r2SCAN+D3(BJ)+SOC gives the (100) surface of AgAl in C2/m (8.2 Å film) (remark: doubtful) a N(E) within ~0.2 eV of EF of 0.295 states/eV per atom.
r2SCAN gives Sc₂ZrAl₅ in I4/mmm, tetragonal a calculated E_gap of 0.00 eV.
r2SCAN+SOC predicts that a (1 1 0)-oriented surface of CaRu₂Ga₃ in Cmcm, orthorhombic (6.0 Å thick film) has an electron work function of 3.84 eV.
Measurements on GeTe (R3m) find an optical gap of 0.8 eV (crystalline, approximate absorption edge, probably Burstein-shifted above the true gap). HSE06 predicts that α-GeTe in R3m has a calculated largest gap near EF of 0.773 eV and a calculated gap between the highest occupied and lowest unoccupied levels of 0.773 eV.
LDA gives a neutral Geᵢ center in Ge₃SSeTe in Cm, monoclinic (24-atom host supercell, chemical potentials taken from the elemental phases) a ΔEf of 2.34 eV.
LDA predicts that a (1 1 0)-oriented surface of Mn₄FeNi₅ in C2/m, monoclinic (7.7 Å thick film) (remark: doubtful: it includes the strain energy of another functional's geometry) has a surface energy σ of 2.67 J/m^2.
PBEsol gives a substitutional vanadium impurity at the In site (6-fold site) in In₃S₄ in I4₁/amd, tetragonal (site fraction 1/12) an energy of substitution of -1.15 eV.
PBEsol gives a neutral V_As center (site 3 of 5) in ordered In₀.₈₇₅Ga₀.₁₂₅As₀.₆₂₅Sb₀.₃₇₅ in R3m, rhombohedral (48-atom host supercell, chemical potentials taken from the elemental phases) (remark: doubtful: it relaxed to a cell whose proportions differ from the given one's by over 8%) a ΔEf of 2.27 eV.
PBEsol predicts that a Lu_La center in orthorhombic lanthanum indium oxide (site fraction 1/8) has an energy of substitution of 0.33 eV.
MS-B86bl predicts that Ta substituting for Hf (13-fold site) in Hf3Te2 in I4/mmm (1 in 15) (remark: doubtful: it includes the strain energy of another functional's geometry) has an energy of substitution of 0.84 eV.
PBEsol predicts that a neutral Alᵢ center in Ba₂ZnAl₇ in P4̄m2, tetragonal (40-atom host supercell, chemical potentials taken from the elemental phases) (remark: doubtful) has a ΔEf of 1.34 eV.
r2SCAN gives YAu in Cmcm an a-axis lattice constant of 3.741 Å, a b-axis lattice constant of 10.97 Å, a c of 4.637 Å, a mass per unit volume of 9.976 g/cm3, a mean nearest-neighbour distance of 3.009 Å and a shortest nearest-neighbor distance of 3.009 Å.
In experiments on TiS2 (P-3m1), the band gap is 0.17 eV (1T). HISS gives 1T-TiS2 in P-3m1 a calculated largest gap near EF of 0.983 eV and a calculated gap between the highest occupied and lowest unoccupied levels of 0.983 eV.
PBEsol gives ordered MoAs₀.₅P₀.₅ in Pmc2₁, orthorhombic an enthalpy of formation of -0.46 eV atom⁻¹.
r2SCAN predicts that a Cl_O center in Fr₂NiO₂ in I4/mmm, tetragonal (site fraction 1/10) has a cell spin magnetic moment of 9 μ_B and a maximum spin magnetic moment on a single atom of 1.306 μ_B.
mBEEF predicts that a (1 1 0)-oriented surface of V₂Mo in I4/mmm, tetragonal (8.5 Å thick film) has an electron work function of 4.71 eV.